Within r2SCAN+rVV10, the band of the C-C stretch of CH bonded to two C and Hf (mixed with the bend of CH bonded to two C and Hf; the 2nd highest in wavenumber of 3 such; 6 modes per cell) at the reacting site after the step O-H* + Hf(MeCp)2Me(OMe) → O-Hf(MeCp)2Me* + MeOH on Q³ α-cristobalite SiO2(101) surface (4.9 SiOH nm⁻²) (1.6 nm² cell) (remark: the product may have lower forms) is found to have an average bond length for the stretching mode of 1.416 angstrom, a longitudinal Cartesian force constant between the bonded atoms of 28.9 eV/Å² and a portion of the band attributable to the stated motion of 62 %.